Computed values

| compound | system | theory | remark | KIE (k_H/k_D) of the forward reaction at 125 °C | KIE (k_H/k_D) of the forward reaction at 400 °C | reverse H/D kinetic isotope effect at 125 °C | reverse H/D kinetic isotope effect at 400 °C |
|---|---|---|---|---|---|---|---|
| O vacancy near the interface of SiO₂ on Si₀.₇₅Ge₀.₂₅(001) strained to Si | 5.7 Å into the amorphous SiO2 from interface 1, total charge 0, reaction: Si-Si + NH3 → Si-NH2 + H-Si | r2SCAN + harmonic transition-state theory | one path at one site in one model; an end point may not be fully relaxed; may include a change elsewhere in the stack; only H's modes are counted, with one too many at the saddle; no tunnelling; not checked against measurements | 1.2 | 1.1 | 0.6 | 0.7 |